According to harmonic transition-state theory on r2SCAN+rVV10//rev-vdW-DF2, the bond scission of adsorbed HCOOH that gives HCOO* and H* on iridium (111) (remark: the same calculation in rev-vdW-DF2 missed its lab check on barriers) has a log10(k_f/s⁻¹) at 200 °C of 9.8, a log10(k_f/s⁻¹) at 300 °C of 10.3, a log10(k_f/s⁻¹) at 400 °C of 10.7, a 300 °C reverse rate constant per site at unit coverages, log10(k/s⁻¹) of 3.5 and a log10 of the reactive sticking probability at 300 °C of 0.0.
According to GGA-PBEsol, the band of the antisymmetric deformation of CH3 bonded to N (12 modes per cell) at the reacting site after the step Ge-H* + Hf(NMe2)4 → Ge-Hf(NMe2)3* + HNMe2 on Ge(100)-(2×1), with one H on each dimer atom (1.3 nm² cell) (remark: not checked against measurements; the product may have lower forms; rough, from few k-points) has an in-plane infrared intensity I_x + I_y per cell of 150 km/mol.